First-principles data

1. surface decomposition of CH3C(CH2)CH3* to CH3C(CH)CH3* + H* on the Si termination of Mo5Si3(110): harmonic transition-state theory on rev-vdW-DF2 (remark: this method missed its lab check on barriers) log10 k_f(200 °C) in s⁻¹ 6.0, log10 k_f(300 °C) in s⁻¹ 7.2, log10 k_f(400 °C) in s⁻¹ 8.1, log10 of the reverse rate constant in s⁻¹ at 300 °C, per site at unit coverages 8.0, log10 of the fraction of gas-phase collisions with the surface that lead to reaction at 300 °C -0.1
2. uncovered (110) face of tungsten, surface W atom (bonded to H and 10 W, and to I of the adsorbate; 0.1 Å above the adsorbate-free surface's top heavy atom) beside reacted HI (split into I (on W) and H (on W)), adsorbed at an areal density of 0.88/nm²: RPBE ΔSCF on r2SCAN+rVV10 geometries (remark: its lab check passed, but had no case like this; other products may be lower) W 4f7/2 binding energy (referenced to the Fermi level, calibrated to one measured line) 31.35 eV, W 4f7/2 core-level shift with respect to the substrate line -0.04 eV
3. Be-substituted Si3Ge (P-4m2, 6.25% of Ge atoms replaced, dopant density 7.5×10²⁰ cm⁻³), ordered alloy supercell, periodic charge-neutral doping, pristine r2SCAN lattice constants, SOC not included: TASK on r2SCAN geometries (remark: not checked against measurements) number of mobile holes per impurity atom 2
4. tetragonal (P42/nmc) Hf0.5Zr0.5O2 with Sc on 6.25% of the cation sites and Cl on 3.12% of the anion sites, stress-free, one quasi-random Hf15Zr15Sc2O62Cl2 cell: DFT (LDA) (remark: not checked against measurements; the tetragonal cell is distorted, and is tetragonal only on average) pseudocubic lattice parameter, shortest axis 5.063 Å, intermediate pseudocubic lattice parameter 5.081 Å, long-axis lattice parameter of the pseudocubic cell 5.155 Å